Calculations on AlAs2In3Sb2 (space group No. 35) with HSE06 hybrid DFT (remark: doubtful: it includes the strain energy of another functional's geometry) yield an E_mix (ref. AlIn3As4 and AlIn3Sb4, both P-43m) of 26.84 meV/atom.